Compound	Space group	Theory	Crystallographic density Dx [g/cc]	Signed distance to the hull of all other phases (positive above) [meV/atom]	Cohesive energy per atom [eV per atom]	Density of states at the Fermi level [per eV per atom]
ReMo2AsTe3	P-1, No. 2	r2SCAN meta-GGA	7.82	96	4.25	0.19